Relaxed structures from a DFT study of CoCl2 adsorbed on Co/Si-terminated CoSi(100) precovered with 3.4 N(CH3)2 per nm²

They can include metastable forms and reference structures, such as a clean host or a free molecule. Learned potentials proposed many of the starting structures, and made any amorphous part.

A slab (C8Cl2Co49H24N4Si48, net moment 1.1 μB), relaxed in rev-vdW-DF2 with the first 48 atoms held:
135
Lattice="12.4992 0 0 -3.1248 9.3744 0 0 0 25" pbc="T T F"
Co 0 2.219 6
Co 6.25 2.219 6
Co 3.125 5.344 6
Co 9.374 5.344 6
Co 0 8.469 6
Co 6.25 8.469 6
Si 0.983 0 6.055
Si 7.232 0 6.055
Si 4.107 3.125 6.055
Si 10.357 3.125 6.055
Si 0.983 6.25 6.055
Si 7.232 6.25 6.055
Si 4.687 0.58 6.874
Si 10.937 0.58 6.874
Co 2.468 1.562 6.929
Co 8.718 1.562 6.929
Si 1.562 3.704 6.874
Si 7.812 3.704 6.874
Co -0.657 4.687 6.929
Co 5.593 4.687 6.929
Si -1.562 6.829 6.874
Si 4.687 6.829 6.874
Co 2.468 7.812 6.929
Co 8.718 7.812 6.929
Co 4.687 2.468 8.21
Co 10.937 2.468 8.21
Co 1.562 5.593 8.21
Co 7.812 5.593 8.21
Co -1.562 8.718 8.21
Co 4.687 8.718 8.21
Si 0.58 1.562 8.264
Si 6.829 1.562 8.264
Si 3.704 4.687 8.264
Si 9.954 4.687 8.264
Si 0.58 7.812 8.264
Si 6.829 7.812 8.264
Co 5.344 0 9.139
Co 11.594 0 9.139
Si 3.125 0.983 9.084
Si 9.374 0.983 9.084
Co 2.219 3.125 9.139
Co 8.469 3.125 9.139
Si 0 4.107 9.084
Si 6.25 4.107 9.084
Co -0.906 6.25 9.139
Co 5.344 6.25 9.139
Si 3.125 7.232 9.084
Si 9.374 7.232 9.084
Co 0.007 2.22 10.418
Co 6.278 2.223 10.41
Co 3.141 5.338 10.425
Co 9.382 5.335 10.425
Co 0.015 8.479 10.407
Co 6.263 8.46 10.429
Si 0.982 0.002 10.503
Si 4.118 3.106 10.451
Si 10.362 3.106 10.497
Si 0.981 6.243 10.486
Si 7.243 6.249 10.486
Si 4.116 9.369 10.475
Si 4.681 0.551 11.311
Si 10.963 0.561 11.312
Co 2.454 1.567 11.34
Si 1.545 3.672 11.321
Si 7.84 3.678 11.334
Co -0.649 4.66 11.333
Co 5.628 4.667 11.32
Si -1.554 6.827 11.294
Si 4.685 6.8 11.35
Co 2.475 7.794 11.315
Co 8.748 7.777 11.344
Co 8.743 1.525 11.351
Co 4.72 2.451 12.537
Co 10.973 2.489 12.624
Co 1.536 5.544 12.589
Co 7.84 5.622 12.613
Co 4.69 8.722 12.586
Co -1.496 8.756 12.608
Si 6.829 1.544 12.747
Si 3.73 4.568 12.651
Si 9.934 4.664 12.736
Si 0.592 7.781 12.756
Si 6.788 7.759 12.777
Si 0.583 1.537 12.875
Co -0.935 6.217 13.43
Co 8.449 9.278 13.434
Si 9.491 0.841 13.536
Co 8.453 3.036 13.525
Co 2.19 3.067 13.543
Si 6.366 4.012 13.477
Co 5.329 6.096 13.542
Si 3.114 7.256 13.531
Co 2.208 9.323 13.478
Si 3.2 0.967 13.582
Si 0.002 4.085 13.618
Si 9.52 7.198 13.593
Co 3.175 5.302 14.619
N 4.183 0.464 15.091
N 8.949 1.518 15.13
N -0.66 5.036 15.113
N 8.884 8.039 15.114
H 7.019 0.664 15.224
H 9.883 4.176 15.246
H 7.253 6.714 15.315
H 0.089 7.987 15.306
H -1.866 9.182 15.393
H 5.09 2.36 15.464
H 10.937 2.134 15.577
H 1.162 6.004 15.643
Cl 2.323 3.474 15.737
Cl 4.853 6.024 15.845
C 7.844 0.938 15.893
C 10.607 4.738 15.855
C 7.853 7.392 15.929
C 0.649 8.703 15.918
C 4.708 1.489 16.011
C -2.665 8.732 15.991
C 10.048 1.739 16.085
C 0.237 5.638 16.111
H 10.134 5.686 16.158
H 1.54 8.205 16.335
H 8.166 0.016 16.417
H 7.181 8.134 16.391
H 12.444 0.159 16.547
H 10.313 0.785 16.572
H 5.509 1.043 16.613
H 7.496 1.67 16.639
H -0.287 6.479 16.59
H 3.912 1.815 16.694
H 8.319 6.801 16.741
H -2.229 8.031 16.729
H 10.845 4.166 16.765
H 0.01 9.045 16.753
H 9.719 2.432 16.873
H 0.494 4.906 16.891

A slab (C8Cl2Co49H24N4Si48, net moment 0.8 μB), relaxed in rev-vdW-DF2 with the first 48 atoms held:
135
Lattice="12.4992 0 0 -3.1248 9.3744 0 0 0 25" pbc="T T F"
Co 0 2.219 6
Co 6.25 2.219 6
Co 3.125 5.344 6
Co 9.374 5.344 6
Co 0 8.469 6
Co 6.25 8.469 6
Si 0.983 0 6.055
Si 7.232 0 6.055
Si 4.107 3.125 6.055
Si 10.357 3.125 6.055
Si 0.983 6.25 6.055
Si 7.232 6.25 6.055
Si 4.687 0.58 6.874
Si 10.937 0.58 6.874
Co 2.468 1.562 6.929
Co 8.718 1.562 6.929
Si 1.562 3.704 6.874
Si 7.812 3.704 6.874
Co -0.657 4.687 6.929
Co 5.593 4.687 6.929
Si -1.562 6.829 6.874
Si 4.687 6.829 6.874
Co 2.468 7.812 6.929
Co 8.718 7.812 6.929
Co 4.687 2.468 8.21
Co 10.937 2.468 8.21
Co 1.562 5.593 8.21
Co 7.812 5.593 8.21
Co -1.562 8.718 8.21
Co 4.687 8.718 8.21
Si 0.58 1.562 8.264
Si 6.829 1.562 8.264
Si 3.704 4.687 8.264
Si 9.954 4.687 8.264
Si 0.58 7.812 8.264
Si 6.829 7.812 8.264
Co 5.344 0 9.139
Co 11.594 0 9.139
Si 3.125 0.983 9.084
Si 9.374 0.983 9.084
Co 2.219 3.125 9.139
Co 8.469 3.125 9.139
Si 0 4.107 9.084
Si 6.25 4.107 9.084
Co -0.906 6.25 9.139
Co 5.344 6.25 9.139
Si 3.125 7.232 9.084
Si 9.374 7.232 9.084
Co 0.02 2.208 10.411
Co 6.261 2.231 10.424
Co 9.399 5.339 10.419
Co 3.133 5.351 10.418
Co 0.011 8.462 10.417
Co 6.268 8.47 10.431
Si 7.238 0.015 10.459
Si 4.098 3.136 10.478
Si 10.372 3.109 10.491
Si 0.981 6.235 10.48
Si 7.252 6.237 10.495
Si -2.133 9.348 10.498
Si 4.667 0.557 11.321
Si 10.979 0.573 11.316
Co 2.468 1.518 11.317
Co 8.747 1.554 11.333
Si 1.565 3.658 11.339
Si 7.829 3.702 11.312
Co -0.632 4.646 11.313
Co 5.598 4.693 11.322
Si -1.548 6.783 11.346
Si 4.678 6.81 11.33
Co 2.465 7.807 11.312
Co 8.746 7.802 11.336
Co 4.673 2.477 12.561
Co 10.999 2.464 12.627
Co 1.588 5.581 12.581
Co 7.905 5.602 12.628
Co -1.509 8.678 12.629
Co 4.687 8.771 12.562
Si 6.806 1.566 12.723
Si 6.771 7.832 12.665
Si 0.596 1.478 12.814
Si 9.983 4.608 12.756
Si 0.602 7.749 12.815
Si 3.719 4.654 12.852
Si 6.323 4.034 13.433
Si 3.187 7.194 13.443
Si 9.465 0.93 13.535
Co 2.244 2.977 13.471
Co 8.384 3.058 13.518
Co -0.878 6.084 13.503
Co 5.334 6.155 13.543
Co 2.246 9.325 13.474
Co 8.426 9.27 13.531
Si 3.199 0.866 13.634
Si 0.117 4.021 13.642
Si 9.49 7.125 13.663
Co 7.413 7.263 14.645
N 4.339 0.565 15.136
N 8.826 1.643 15.091
N 1.171 3.515 15.125
N -2.022 6.516 15.135
H 7.054 0.481 15.248
H 4.499 2.688 15.24
H 9.365 4.727 15.296
H 1.936 5.483 15.311
H 0.266 1.625 15.46
H 10.58 2.745 15.503
H -1.154 8.396 15.524
H 1.046 7.881 15.62
Cl 5.807 6.202 15.77
C 7.861 0.871 15.885
C 4.584 1.812 15.893
C 1.748 4.601 15.937
C 9.918 5.425 15.937
Cl 8.18 8.916 15.856
C 9.745 2.285 16.042
C 0.776 2.417 16.019
C -1.457 7.492 16.066
C 1.275 8.833 16.105
H 8.37 0.015 16.364
H 5.578 1.807 16.355
H 2.703 4.277 16.384
H 10.733 4.884 16.448
H 1.667 1.982 16.502
H 2.298 8.77 16.516
H 9.192 3.056 16.601
H -0.592 7.043 16.577
H 7.445 1.518 16.673
H 3.833 1.894 16.7
H 9.219 5.823 16.696
H 10.133 1.549 16.762
H 0.101 2.787 16.814
H 1.052 4.878 16.751
H -2.205 7.77 16.827
H 0.579 9.007 16.947

A slab (C8Cl2Co49H24N4Si48), relaxed in rev-vdW-DF2 with the first 48 atoms held:
135
Lattice="12.4992 0 0 -3.1248 9.3744 0 0 0 25" pbc="T T F"
Co 0 2.219 6
Co 6.25 2.219 6
Co 3.125 5.344 6
Co 9.374 5.344 6
Co 0 8.469 6
Co 6.25 8.469 6
Si 0.983 0 6.055
Si 7.232 0 6.055
Si 4.107 3.125 6.055
Si 10.357 3.125 6.055
Si 0.983 6.25 6.055
Si 7.232 6.25 6.055
Si 4.687 0.58 6.874
Si 10.937 0.58 6.874
Co 2.468 1.562 6.929
Co 8.718 1.562 6.929
Si 1.562 3.704 6.874
Si 7.812 3.704 6.874
Co -0.657 4.687 6.929
Co 5.593 4.687 6.929
Si -1.562 6.829 6.874
Si 4.687 6.829 6.874
Co 2.468 7.812 6.929
Co 8.718 7.812 6.929
Co 4.687 2.468 8.21
Co 10.937 2.468 8.21
Co 1.562 5.593 8.21
Co 7.812 5.593 8.21
Co -1.562 8.718 8.21
Co 4.687 8.718 8.21
Si 0.58 1.562 8.264
Si 6.829 1.562 8.264
Si 3.704 4.687 8.264
Si 9.954 4.687 8.264
Si 0.58 7.812 8.264
Si 6.829 7.812 8.264
Co 5.344 0 9.139
Co 11.594 0 9.139
Si 3.125 0.983 9.084
Si 9.374 0.983 9.084
Co 2.219 3.125 9.139
Co 8.469 3.125 9.139
Si 0 4.107 9.084
Si 6.25 4.107 9.084
Co -0.906 6.25 9.139
Co 5.344 6.25 9.139
Si 3.125 7.232 9.084
Si 9.374 7.232 9.084
Co 0.01 2.216 10.426
Co 6.278 2.208 10.408
Co 3.146 5.342 10.423
Co 9.377 5.344 10.415
Co 0.014 8.479 10.419
Co 6.258 8.465 10.429
Si 0.983 0.011 10.493
Si 4.128 3.096 10.463
Si 10.362 3.11 10.483
Si 7.229 6.248 10.474
Si 0.986 6.255 10.477
Si 4.12 9.36 10.499
Si 4.695 0.553 11.326
Si 10.934 0.554 11.348
Co 8.739 1.531 11.329
Co 2.472 1.571 11.341
Si 1.551 3.683 11.303
Si 7.812 3.661 11.323
Co -0.659 4.669 11.328
Co 5.612 4.659 11.312
Si -1.568 6.83 11.3
Co 2.499 7.804 11.326
Co 8.723 7.799 11.31
Si 4.696 6.809 11.367
Co 4.761 2.444 12.582
Co 10.983 2.485 12.603
Si 3.737 4.569 12.641
Co 1.533 5.564 12.567
Co 7.805 5.573 12.568
Co -1.532 8.758 12.61
Si 9.936 4.684 12.727
Si 0.578 7.768 12.725
Co 4.735 8.738 12.664
Si 6.853 1.506 12.796
Si 6.82 7.728 12.803
Si 0.592 1.532 12.858
Co 8.522 3.046 13.465
Co 2.196 3.081 13.517
Co -0.978 6.227 13.479
Si 9.432 7.165 13.472
Co 8.467 9.225 13.504
Co 2.146 9.291 13.528
Si 3.158 0.99 13.55
Si 9.494 0.963 13.645
Si 6.368 3.956 13.635
Si 0.051 4.07 13.563
Co 5.346 6.07 13.552
Si 3.123 7.262 13.555
Co 3.151 5.295 14.591
N 3.944 0.37 15.088
N 10.512 0.356 15.121
N 7.436 3.53 15.147
N -0.564 4.967 15.077
H 10.083 3.947 15.238
H -0.349 7.983 15.2
H 11.613 2.144 15.357
H 6.234 7.979 15.401
H 7.068 1.456 15.474
H 4.924 2.182 15.55
H 7.941 5.579 15.454
H 1.197 6.074 15.563
Cl 2.374 3.432 15.715
Cl 4.787 6.015 15.835
C 10.775 4.536 15.856
C 0.13 8.715 15.864
C 11.27 1.295 15.956
C 7.382 2.35 16.024
C 7.713 4.676 16.036
C 6.859 8.663 15.979
C 4.558 1.282 16.056
C 0.321 5.618 16.054
H 10.261 5.434 16.23
H 12.154 0.784 16.377
H 8.394 2.167 16.428
H 7.689 8.093 16.433
H 0.856 8.212 16.52
H -0.657 9.18 16.489
H 5.384 0.753 16.554
H -0.256 6.4 16.567
H 11.094 3.929 16.722
H 8.552 4.436 16.701
H 6.831 4.867 16.664
H 3.824 1.581 16.82
H 10.646 1.656 16.796
H 0.663 4.895 16.808
H 6.243 9.095 16.79
H 6.704 2.528 16.877

A slab (C8Cl2Co49H24N4Si48), relaxed in rev-vdW-DF2 with the first 48 atoms held:
135
Lattice="12.4992 0 0 -3.1248 9.3744 0 0 0 25" pbc="T T F"
Co 0 2.219 6
Co 6.25 2.219 6
Co 3.125 5.344 6
Co 9.374 5.344 6
Co 0 8.469 6
Co 6.25 8.469 6
Si 0.983 0 6.055
Si 7.232 0 6.055
Si 4.107 3.125 6.055
Si 10.357 3.125 6.055
Si 0.983 6.25 6.055
Si 7.232 6.25 6.055
Si 4.687 0.58 6.874
Si 10.937 0.58 6.874
Co 2.468 1.562 6.929
Co 8.718 1.562 6.929
Si 1.562 3.704 6.874
Si 7.812 3.704 6.874
Co -0.657 4.687 6.929
Co 5.593 4.687 6.929
Si -1.562 6.829 6.874
Si 4.687 6.829 6.874
Co 2.468 7.812 6.929
Co 8.718 7.812 6.929
Co 4.687 2.468 8.21
Co 10.937 2.468 8.21
Co 1.562 5.593 8.21
Co 7.812 5.593 8.21
Co -1.562 8.718 8.21
Co 4.687 8.718 8.21
Si 0.58 1.562 8.264
Si 6.829 1.562 8.264
Si 3.704 4.687 8.264
Si 9.954 4.687 8.264
Si 0.58 7.812 8.264
Si 6.829 7.812 8.264
Co 5.344 0 9.139
Co 11.594 0 9.139
Si 3.125 0.983 9.084
Si 9.374 0.983 9.084
Co 2.219 3.125 9.139
Co 8.469 3.125 9.139
Si 0 4.107 9.084
Si 6.25 4.107 9.084
Co -0.906 6.25 9.139
Co 5.344 6.25 9.139
Si 3.125 7.232 9.084
Si 9.374 7.232 9.084
Co 0.017 2.219 10.403
Co 6.271 2.224 10.438
Co 3.138 5.34 10.416
Co 9.38 5.343 10.426
Co 0.021 8.48 10.405
Co 6.271 8.469 10.417
Si 7.239 0.007 10.488
Si 4.114 3.116 10.478
Si 10.352 3.124 10.494
Si 0.982 6.246 10.468
Si 7.237 6.237 10.505
Si -2.135 9.364 10.494
Si 10.961 0.57 11.285
Co 2.477 1.546 11.316
Co 8.735 1.566 11.344
Si 1.556 3.671 11.33
Si 7.832 3.696 11.349
Co -0.665 4.655 11.294
Co 5.602 4.667 11.338
Si -1.561 6.809 11.294
Si 4.691 6.808 11.31
Co 2.475 7.799 11.299
Co 8.757 7.774 11.344
Si 4.688 0.553 11.36
Co 4.678 2.486 12.596
Co 11.003 2.494 12.597
Co 1.568 5.588 12.554
Co 7.827 5.593 12.634
Co -1.475 8.726 12.598
Co 4.723 8.71 12.579
Si 3.673 4.663 12.739
Si 6.838 7.766 12.743
Si 0.619 1.541 12.765
Si 6.794 1.56 12.809
Si 0.63 7.788 12.774
Si 9.954 4.645 12.935
Co -0.925 6.215 13.377
Co 8.513 9.337 13.412
Si 9.551 0.867 13.466
Co 2.185 3.034 13.535
Si 0.017 4.095 13.53
Co 5.295 6.206 13.51
Si 3.195 7.162 13.479
Co 2.275 9.26 13.537
Co 8.407 3.03 13.554
Si 6.266 4.033 13.578
Si 9.458 7.164 13.591
Si 3.205 0.929 13.651
Co 7.777 0.876 14.724
N 4.214 0.301 15.126
N 0.853 3.598 15.098
N 5.638 4.876 15.1
N 8.95 8.187 15.074
H 3.664 4.095 15.241
H -0.146 1.737 15.316
H -1.572 8.879 15.332
H 5.044 2.219 15.411
H 1.687 5.528 15.402
H 0.292 7.715 15.386
H 6.901 7.713 15.396
H 7.603 5.503 15.602
Cl 8.557 2.639 15.816
C 0.249 2.551 15.938
C 4.415 4.603 15.865
C 7.771 8.091 15.941
C -2.412 8.538 15.94
C 4.696 1.375 16.015
C 1.218 4.723 15.982
C 0.79 8.504 15.97
C 6.655 5.261 16.096
H 4.007 5.56 16.229
Cl 4.404 8.663 16.227
H 7.514 9.097 16.315
H 1.738 8.11 16.37
H -0.588 2.965 16.531
H 0.311 5.118 16.477
H -2.104 7.659 16.538
H 5.528 1.004 16.632
H 1.012 2.151 16.627
H -2.705 9.339 16.634
H 3.873 1.71 16.675
H 4.64 3.963 16.736
H 6.284 6.125 16.664
H 1.912 4.377 16.764
H 6.82 4.422 16.791
H 7.981 7.442 16.809
H 0.141 8.796 16.815
